Computed values

We ran anisotropic Eliashberg theory in r2SCAN on Nb6C5H (C2/m, #12) and found that its T_c (anisotropic Eliashberg, r2SCAN) is 10.6 K.

When V2B2C (R-3m, #166) is calculated with anisotropic Eliashberg theory in r2SCAN, the T_c (anisotropic Eliashberg, r2SCAN) is 21.8 K.

We ran anisotropic Eliashberg theory in r2SCAN on HgSn3SbAs (P21/m) and found that its T_c (anisotropic Eliashberg, r2SCAN) is 5.1 K.

When Ti4GaN2 (Cmcm, #63) is calculated with anisotropic Eliashberg theory in r2SCAN, the T_c (anisotropic Eliashberg, r2SCAN) is 0.0 K.

When Nd9Th (P4/m) is calculated with anisotropic Eliashberg theory in r2SCAN, the T_c (anisotropic Eliashberg, r2SCAN) is 5.8 K.

When LaMg12 (I4/mmm) is calculated with anisotropic Eliashberg theory in r2SCAN, the T_c (anisotropic Eliashberg, r2SCAN) is 0.0 K.

When Nd3Th (R-3m, #166) is calculated with anisotropic Eliashberg theory in r2SCAN, the T_c (anisotropic Eliashberg, r2SCAN) is 6.1 K.

We ran anisotropic Eliashberg theory in r2SCAN on Ti8N7 (Fm-3m, #225) and found that its T_c (anisotropic Eliashberg, r2SCAN) is 20.7 K.

When RbNb6S8 (P-6, #174) is calculated with anisotropic Eliashberg theory in r2SCAN, the T_c (anisotropic Eliashberg, r2SCAN) is 0.8 K.

We ran anisotropic Eliashberg theory in r2SCAN on BaSn (Cmcm, #63) and found that its T_c (anisotropic Eliashberg, r2SCAN) is 0.0 K.

When V5WSi2 (Pmn21) is calculated with anisotropic Eliashberg theory in r2SCAN, the T_c (anisotropic Eliashberg, r2SCAN) is 28.7 K.

When Ti8CN7 (Fm-3m) is calculated with anisotropic Eliashberg theory in r2SCAN, the T_c (anisotropic Eliashberg, r2SCAN) is 7.2 K.

When NaPd2Te3 (R3m, #160) is calculated with anisotropic Eliashberg theory in r2SCAN, the T_c (anisotropic Eliashberg, r2SCAN) is 2.3 K.

When ScMgB4 (Pmma) is calculated with anisotropic Eliashberg theory in r2SCAN, the T_c (anisotropic Eliashberg, r2SCAN) is 0.0 K.

When Mg2Zn3Ga (P6_3/mmc, #194) is calculated with anisotropic Eliashberg theory in r2SCAN, the T_c (anisotropic Eliashberg, r2SCAN) is 0.2 K.

When ScPt2Si (Cmcm) is calculated with anisotropic Eliashberg theory in r2SCAN, the T_c (anisotropic Eliashberg, r2SCAN) is 0.2 K.